{"formula": "low cristobalite (SiO₂)", "case": "(001) surface plane, 8.8 Å film", "xc": "LDA", "remark": "doubtful: it includes the strain energy of another functional's geometry", "surface energy [J/m2]": 2.30, "experiment": "SiO2 (phase not stated): mean surface energy 0.307 J/m² (silica)"}